DFT results

crystal; case; theory; remark; result
gas-phase ion-pair formation e⁻ + SnH(NMe2)2 → SnH(NMe2)⁺ + NMe2⁻ + e⁻; -; PBE0-D3(BJ)//ωB97X-D3(BJ); not checked against measurements; thermodynamic threshold energy at 0 K 8.21 eV
initially bare GaN(10-10), after adsorbing 2.0 HCl per nm²; 0.99 nm² cell; r2SCAN+rVV10; from a provisional projection; "⟨ICOHP⟩ of Cl–Ga bonds, added Cl bound to 1 Ga -6.81 eV; ICOBI bond index of the Cl–Ga bonds, averaged over added Cl with Ga coordination number 1 0.85"
gas-phase dissociative ionization e⁻ + SiF3(acac) → SiF3 + acac⁺ (rearranged) + 2 e⁻; acac: acetylacetonato; r2SCAN-D4//ωB97X-D3(BJ); not checked against measurements; thermodynamic threshold energy at 0 K 13.02 eV
N* on Rh(111) with 7.0 pre-adsorbed Cl* per nm²; 1.01 nm² cell; RPBE//rev-vdW-DF2; the same calculation in rev-vdW-DF2 missed its lab check on clean surfaces; "ΔE_form (ref. NH3(g) and H2(g)) 1.80 eV; adsorption energy difference from the bare surface (positive if weaker) 1.04 eV"